We ran RPBE against the same mixture on Cr5As3 (Pnma) (compare: mixture) and found that its RPBE energy relative to the mixture of competing phases is 129 meV/atom.

When monoclinic FeNaO6Pd2 (C2/m, No. 12) (compare: mixture) is calculated with RPBE against the same mixture, the RPBE energy relative to the mixture of competing phases is 18 meV/atom.

We ran RPBE against the same mixture on hexagonal Br3KNi (P63/mmc, No. 194) (compare: mixture) and found that its RPBE energy relative to the mixture of competing phases is 30 meV/atom.

We ran RPBE against the same mixture on orthorhombic GaInO4Sr (Pnma, No. 62) (compare: mixture) and found that its RPBE energy relative to the mixture of competing phases is -26 meV/atom.

We ran RPBE against the same mixture on tetragonal HgSeTa8 (P4mm, No. 99) (compare: mixture) and found that its RPBE energy relative to the mixture of competing phases is 126 meV/atom.

We ran RPBE against the same mixture on LiRuIn2 (Fm-3m) (compare: mixture) and found that its RPBE energy relative to the mixture of competing phases is 64 meV/atom.

We ran RPBE against the same mixture on hexagonal AsHfOs (P-62m, No. 189) (compare: mixture) and found that its RPBE energy relative to the mixture of competing phases is 131 meV/atom.

We ran RPBE against the same mixture on tetragonal KO3 (I4/mcm, No. 140) (compare: mixture) and found that its RPBE energy relative to the mixture of competing phases is 31 meV/atom.

We ran RPBE against the same mixture on tetragonal O8Pb2Th3 (I4/mmm, No. 139) (compare: mixture) and found that its RPBE energy relative to the mixture of competing phases is 20 meV/atom.

When trigonal H3La2Se (P-3m1, No. 164) (compare: mixture) is calculated with RPBE against the same mixture, the RPBE energy relative to the mixture of competing phases is 61 meV/atom.

We ran RPBE against the same mixture on SmAg4In (F-43m) (compare: mixture) and found that its RPBE energy relative to the mixture of competing phases is 8 meV/atom.

We ran RPBE against the same mixture relaxed again on orthorhombic Fe2Li4O9Zr2 (Cmmm, No. 65) (compare: mixture) and found that its RPBE energy relative to the mixture of competing phases is 5 meV/atom.

We ran RPBE against the same mixture on orthorhombic Al2CsF7 (Cmcm, No. 63) (compare: mixture) and found that its RPBE energy relative to the mixture of competing phases is 2 meV/atom.

We ran RPBE against the same mixture on BaBe(OH)4 (I4cm) (compare: mixture) and found that its RPBE energy relative to the mixture of competing phases is 40 meV/atom.

When KNi2S3 (R-3m) (compare: mixture) is calculated with RPBE against the same mixture, the RPBE energy relative to the mixture of competing phases is -16 meV/atom.

We ran RPBE against the same mixture on cubic CeF6Mg (Fm-3m, No. 225) (compare: mixture) and found that its RPBE energy relative to the mixture of competing phases is -61 meV/atom.

We ran RPBE against the same mixture on tetragonal CsI5La2 (I4/mcm, No. 140) (compare: mixture) and found that its RPBE energy relative to the mixture of competing phases is 77 meV/atom.

When monoclinic AsF6Na3 (C2/m, No. 12) (compare: mixture) is calculated with RPBE against the same mixture, the RPBE energy relative to the mixture of competing phases is 27 meV/atom.

When cubic Cu3LiO4 (Pm-3n, No. 223) (compare: mixture) is calculated with RPBE against the same mixture, the RPBE energy relative to the mixture of competing phases is 35 meV/atom.

We ran RPBE against the same mixture on tetragonal F5Li4Rb (I41/amd, No. 141) (compare: mixture) and found that its RPBE energy relative to the mixture of competing phases is 33 meV/atom.

When tetragonal B2Co2Sc (I4/mmm, No. 139) (compare: mixture) is calculated with RPBE against the same mixture, the RPBE energy relative to the mixture of competing phases is -11 meV/atom.

When tetragonal AsCu3S4 (I-42m, No. 121) (compare: mixture) is calculated with RPBE against the same mixture, the RPBE energy relative to the mixture of competing phases is 31 meV/atom.

When monoclinic N6Ra (C2/c, No. 15) (compare: mixture) is calculated with RPBE against the same mixture, the RPBE energy relative to the mixture of competing phases is 95 meV/atom.

We ran RPBE against the same mixture on rhombohedral HfO9Rb2Zr3 (R3m, No. 160) (compare: mixture) and found that its RPBE energy relative to the mixture of competing phases is 14 meV/atom.